Simulation summary

r2SCAN+rVV10 predicts that AlSmSF4 (C2/m) (remark: 4f moments left out) has a magnetic moment per atom of 0.00 μB per atom.